Calculated properties

Calculations on P substituting for Cl in ZrCl3 [P63/mcm] (1 in 18) with r2SCAN meta-GGA (remark: doubtful) yield a density of states within about 0.4 eV of the Fermi level of 0.072 states/eV per atom. Calculations on a N<sub>C</sub> center (site 4 of 5) in carborundum (SiC) [P3m1] (substituted fraction x = 1/20) with rSCAN (remark: doubtful: it includes the strain energy of another functional's geometry) yield a substitution energy of -0.04 eV. Calculations on a (110) slab of Zn<sub>3</sub>SO<sub>2</sub> [Cmc2<sub>1</sub>] (15.3-Å-thick slab) with rev-vdW-DF2 yield an ionization energy of 6.53 eV. Calculations on TaVO5 [P21/m] with HSE06 hybrid DFT yield a calculated widest gap near the Fermi level of 2.971 eV and a calculated gap between filled and empty levels of 2.971 eV. With DFT (PBEsol), we obtain for Co substituting for Ru (next to 4 Al and 4 Ti) in TiTaRu2Al2 [Pmm2] (25% Co) a density of states within about 0.4 eV of the Fermi level of 0.590 states/eV per atom. Calculations on an Au<sub>Pd</sub> center in PdNiSi<sub>2</sub> [P2<sub>1</sub>/m] (substituted fraction x = 1/8) with DFT (PBEsol) (remark: doubtful: it includes the strain energy of another functional's geometry) yield a substitution energy of 1.36 eV. Calculations on a (110) slab of LiRuIn<sub>2</sub> [Fm-3m] (11.4-Å-thick slab) with DFT (PBEsol) yield a work function of 4.26 eV. Calculations on a (111) slab of cuprite (red copper oxide) (12.2-Å-thick slab) with PBE+D3 yield a calculated band gap of 0.50 eV. In experiments on bulk Cu2O (cuprite, Pn-3m), the band gap is 2.2 eV. Calculations on a (010) slab of potassium trichlorocadmate (KCdCl<sub>3</sub>) [Pnma] (6.1-Å-thick slab) with DFT (PBE) yield an electron affinity of 3.65 eV. Calculations on Ti2TaVGe2Si6 [C2] with PET-OMat-S (machine-learned potential) yield a shear modulus (Hill average) of 109.0 GPa, a Young's modulus (Hill average) of 263.5 GPa, a highest zone-centre vibration of the computed cell of 409.6 cm⁻¹ and an energy of mixing from TiVGeSi3 and TiTaGeSi3 in the C2 structure of 0.926 meV/atom. With r2SCAN+D3(BJ), we obtain for a sheet of GaTeCl [Pnnm] (1 layer) an electron affinity of 4.11 eV. With PBE+D3, we obtain for a (100) slab of Cd<sub>2</sub>ZnTe<sub>3</sub> [I-4m2] (4.6-Å-thick slab) an ionization energy of 5.36 eV. With HSE06@PBE, we obtain for ordered Si<sub>0.75</sub>Ge<sub>0.25</sub>O<sub>2</sub> [C2] a calculated band gap of 6.74 eV. With DFT-LDA, we obtain for a (001) slab of FeTi<sub>2</sub>S<sub>4</sub> [C2/m] (10.0-Å-thick slab) (remark: doubtful) a density of states within about 0.2 eV of the Fermi level of 0.520 states/eV per atom. With DFT-LDA, we obtain for a Cr<sub>V</sub> center in TiVSi<sub>4</sub> [P2<sub>1</sub>/m] (substituted fraction x = 1/4) a density of states within about 0.4 eV of the Fermi level of 0.480 states/eV per atom. With DFT (PBE), we obtain for the (11-20) surface of delafossite PdCoO2 [R-3m] (8.6 Å film) a density of states within about 0.2 eV of the Fermi level of 0.516 states/eV per atom. With DFT (PBEsol), we obtain for a (001) slab of ST12 germanium (8.8-Å-thick slab passivated with hydrogen) an electron affinity of 3.75 eV. Calculations on YCoC<sub>2</sub> [Amm2] with r2SCAN meta-GGA yield a density of states within about 0.2 eV of the Fermi level of 0.362 states/eV per atom and a mean Fermi velocity of 2.344 10⁵ m/s. Calculations on a (010) slab of Ti<sub>2</sub>HfCN<sub>2</sub> [Imm2] (8.7-Å-thick slab) with r2SCAN meta-GGA yield a work function of 2.92 eV. With MS2, we obtain for a (11-20)-oriented film of titanium(II) oxide (TiO) (roughly 8 angstroms thick) a density of states within about 0.2 eV of the Fermi level of 0.691 states/eV per atom. Calculations on the (010) surface of Li4GeSiS6 [Cm] (5.9 Å film) with DFT (PBE) yield a mean distance to the nearest neighbour of 2.240 Å, a distance between the film's outermost nuclei of 3.849 Å and a shortest distance between two atoms of 2.092 Å. With DFT (PBE), we obtain for a (11-20)-oriented film of HfWC (roughly 8 angstroms thick) a work function of 3.49 eV. With r2SCAN+rVV10, we obtain for ordered MoS<sub>0.5</sub>Se<sub>1.5</sub> [Pmn2<sub>1</sub>] (remark: doubtful: it includes the strain energy of another functional's geometry) an energy of formation of -0.83 eV/atom. Calculations on a V<sub>Si</sub><sup>0</sup> center (site 8 of 9) in Si<sub>3</sub>C [P3m1] (supercell size: 36 atoms, chemical potential limit: C-rich) with r2SCAN meta-GGA yield a defect formation energy of 0.21 eV.